Calculated properties

PET-OMat-S (machine-learned potential) run on LaInHgS3 (space group Cmcm) finished: shear modulus (Hill average) = 8.40 GPa, Young's modulus (Hill average) = 20.79 GPa, Poisson's ratio (Hill average) = 0.238, longitudinal speed of sound in a polycrystal = 2.198 km/s, transverse speed of sound in a polycrystal = 1.289 km/s, elastic Debye temperature = 136.7 K
PET-OMat-S (machine-learned potential) run on monoclinic Sc3CrN4 (space group P2/c, No. 13) (remark: not the ground state) finished: shear modulus (Hill average) = 148.3 GPa, Young's modulus (Hill average) = 360.5 GPa, Poisson's ratio (Hill average) = 0.215, longitudinal speed of sound in a polycrystal = 9.349 km/s, transverse speed of sound in a polycrystal = 5.631 km/s, elastic Debye temperature = 839.2 K
PET-MAD-S 1.6 (machine-learned potential) run on monoclinic Ca2ScAgTe4 (space group P2/m, No. 10) finished: shear modulus (Hill average) = 20.93 GPa, Young's modulus (Hill average) = 54.83 GPa, Poisson's ratio (Hill average) = 0.310, longitudinal speed of sound in a polycrystal = 3.808 km/s, transverse speed of sound in a polycrystal = 1.998 km/s, elastic Debye temperature = 215.5 K
DFT (r2SCAN) run on tetragonal Ta2Ni2AlIn (space group P-4m2, No. 115) finished: shear modulus (Hill average) = 93.16 GPa, Young's modulus (Hill average) = 235.6 GPa, elastic constant C11 = 290.9 GPa, elastic constant C12 = 110.9 GPa, elastic constant C13 = 98.59 GPa
DFT (PBEsol) run on Cd4Zn2S3Te3 (space group P3m1) finished: shear modulus (Hill average) = 17.94 GPa, Young's modulus (Hill average) = 48.36 GPa, elastic constant C11 = 82.59 GPa, elastic constant C12 = 39.98 GPa, elastic constant C13 = 35.40 GPa, elastic constant C33 = 90.56 GPa
PET-OMat-S (machine-learned potential) run on MnCr2GeS6 (space group R3), R3 order with 38% unlike pairs finished: shear modulus (Hill average) = 48.14 GPa, Young's modulus (Hill average) = 113.2 GPa, elastic constant C11 = 122.8 GPa, elastic constant C12 = 25.76 GPa, elastic constant C13 = 32.20 GPa, elastic constant C33 = 100.0 GPa
DFT (PBEsol) run on trigonal Li2SrO2 (space group P-3m1, No. 164) finished: shear modulus (Hill average) = 54.17 GPa, Young's modulus (Hill average) = 133.8 GPa, elastic constant C11 = 138.5 GPa, elastic constant C12 = 42.96 GPa, elastic constant C13 = 54.73 GPa
PET-OMat-S (machine-learned potential) run on V6RuCo (space group Pm-3) finished: shear modulus (Hill average) = 90.30 GPa, Young's modulus (Hill average) = 237.1 GPa, elastic constant C11 = 378.5 GPa, elastic constant C12 = 127.4 GPa, elastic constant C44 = 72.25 GPa, Poisson's ratio (Hill average) = 0.313
SevenNet-0 (machine-learned potential) run on Ga2Al3N3P2 (space group R3m) finished: shear modulus (Hill average) = 33.07 GPa, Young's modulus (Hill average) = 87.76 GPa, elastic constant C11 = 112.6 GPa, elastic constant C12 = 42.40 GPa, elastic constant C13 = 73.06 GPa, elastic constant C33 = 222.5 GPa
SevenNet-0 (machine-learned potential) run on tetragonal MgAc2O4 (space group I4/mmm, No. 139) finished: shear modulus (Hill average) = 58.71 GPa, Young's modulus (Hill average) = 152.3 GPa, elastic constant C11 = 190.0 GPa, elastic constant C12 = 53.83 GPa, elastic constant C13 = 107.5 GPa, elastic constant C33 = 245.7 GPa
DFT (r2SCAN) run on hexagonal ScBr3 (space group P6_3/m, No. 176) finished: shear modulus (Hill average) = 6.60 GPa, Young's modulus (Hill average) = 16.06 GPa, elastic constant C11 = 6.95 GPa, elastic constant C12 = 1.84 GPa, elastic constant C13 = 3.75 GPa
DFT (PBEsol) run on cubic Cs2SnF6 (space group Fm-3m, No. 225) finished: shear modulus (Hill average) = 5.62 GPa, Young's modulus (Hill average) = 14.87 GPa, elastic constant C11 = 21.75 GPa, elastic constant C12 = 10.22 GPa, elastic constant C44 = 5.52 GPa
PET-MAD-S 1.6 (machine-learned potential) run on tetragonal Cs2SnCl2At2 (space group I4/mmm, No. 139) finished: shear modulus (Hill average) = 8.41 GPa, Young's modulus (Hill average) = 21.06 GPa, elastic constant C11 = 29.74 GPa, elastic constant C12 = 11.12 GPa, elastic constant C13 = 4.18 GPa, elastic constant C33 = 29.94 GPa
PET-OMAD-S (machine-learned potential) run on trigonal MgTiCl6 (space group P-3, No. 147) finished: shear modulus (Hill average) = 5.20 GPa, Young's modulus (Hill average) = 12.91 GPa, highest zone-centre vibration of the computed cell = 430.5 cm⁻¹, energy relative to the R-3 order = -30.52 meV/atom, Poisson's ratio (Hill average) = 0.241
DFT (PBEsol) run on trigonal BaRhO6Cl (space group P312, No. 149) finished: shear modulus (Hill average) = 43.83 GPa, Young's modulus (Hill average) = 114.5 GPa, elastic constant C11 = 202.0 GPa, elastic constant C12 = 92.80 GPa, elastic constant C13 = 45.40 GPa, elastic constant C33 = 141.8 GPa
PET-MAD-S 1.6+D3(BJ) (machine-learned potential) run on trigonal SrTiV2O8 (space group P-3m1, No. 164) finished: shear modulus (Hill average) = 32.81 GPa, Young's modulus (Hill average) = 86.59 GPa, Poisson's ratio (Hill average) = 0.319, longitudinal speed of sound in a polycrystal = 5.942 km/s, transverse speed of sound in a polycrystal = 3.061 km/s, elastic Debye temperature = 419.1 K
MACE-MPA-0 (machine-learned potential) run on orthorhombic La2Ni4RhB4 (space group Fmmm, No. 69) (remark: doubtful: it relaxed to a cell whose proportions differ from the given one's by over 8%) finished: shear modulus (Hill average) = 57.93 GPa, Young's modulus (Hill average) = 155.0 GPa, Poisson's ratio (Hill average) = 0.338, longitudinal speed of sound in a polycrystal = 5.569 km/s, transverse speed of sound in a polycrystal = 2.756 km/s, elastic Debye temperature = 391.3 K
EAM (force field) run on tetragonal Pd3NiAu2 (space group P4/mmm, No. 123) finished: shear modulus (Hill average) = 39.34 GPa, Young's modulus (Hill average) = 109.6 GPa, elastic constant C11 = 234.0 GPa, elastic constant C12 = 124.0 GPa, elastic constant C13 = 157.2 GPa, elastic constant C33 = 186.9 GPa
PET-MAD-S 1.6 (machine-learned potential) run on orthorhombic Ca2AlGaN2 (space group Ima2, No. 46) finished: shear modulus (Hill average) = 51.80 GPa, Young's modulus (Hill average) = 128.1 GPa, highest zone-centre vibration of the computed cell = 806.1 cm⁻¹, energy relative to the P4mm order = 9.547 meV/atom, Poisson's ratio (Hill average) = 0.237, longitudinal speed of sound in a polycrystal = 6.497 km/s
PET-OMat-S (machine-learned potential) run on Au2HfSe3 (space group C2/m) finished: shear modulus (Hill average) = 9.10 GPa, Young's modulus (Hill average) = 24.35 GPa, Poisson's ratio (Hill average) = 0.338, longitudinal speed of sound in a polycrystal = 2.026 km/s, transverse speed of sound in a polycrystal = 1.001 km/s, elastic Debye temperature = 114.9 K
PET-OMAD-S (machine-learned potential) run on Hg7Se5Te2 (space group R3m) finished: shear modulus (Hill average) = 12.11 GPa, Young's modulus (Hill average) = 33.40 GPa, elastic constant C11 = 66.75 GPa, elastic constant C12 = 37.11 GPa, elastic constant C13 = 32.86 GPa, elastic constant C33 = 74.60 GPa
PET-OMat-S (machine-learned potential) run on trigonal KMoOsO6 (space group P312, No. 149) finished: shear modulus (Hill average) = 22.12 GPa, Young's modulus (Hill average) = 57.59 GPa, elastic constant C11 = 144.0 GPa, elastic constant C12 = 81.39 GPa, elastic constant C13 = 12.56 GPa, elastic constant C33 = 43.83 GPa
DFT (PBEsol) run on tetragonal Zn2SnSe4 (space group I-42m, No. 121) finished: shear modulus (Hill average) = 21.23 GPa, Young's modulus (Hill average) = 53.18 GPa, elastic constant C11 = 50.64 GPa, elastic constant C12 = 24.52 GPa, elastic constant C13 = 28.82 GPa
PET-OMat-S (machine-learned potential) run on Cr4AgZnTe8 (space group F-43m) finished: shear modulus (Hill average) = 16.03 GPa, Young's modulus (Hill average) = 43.55 GPa, elastic constant C11 = 73.88 GPa, elastic constant C12 = 40.06 GPa, elastic constant C44 = 15.46 GPa, Poisson's ratio (Hill average) = 0.359